## intermetallic Fe6Co5Ni [Cmmm, No. 65], (010)-oriented surface, d_slab = 17.8 Å
r2SCAN meta-GGA results
net moment: 2.33 μB/atom

## ordered Zn0.5Cd0.5Rh2O4 [F-43m, No. 216]
HSE06@PBE results
computed band gap: 2.36 eV

## antifluorite K2S, (111)-oriented surface, d_slab = 4.3 Å
LAK results
remark: doubtful: it includes the strain energy of another functional's geometry
surface energy: 0.23 J/m2

## Au3Li [Pm-3m], (111) surface, 4.6 Å film
r2SCAN+D3(BJ) results
work function: 4.81 eV